A neutral Se atom on Ge's site in Ge(110) surface with H termination (periodic surface cell, 1.36 nm²) was studied in r2SCAN+rVV10, where its avg. Se-host bond length (Se in atomic layer 3) equals 2.62 Å, its mean host–Se bond length, layer 4 equals 2.62 Å and its mean Se-host bond distance (Se in the 6th atomic layer) equals 2.62 Å.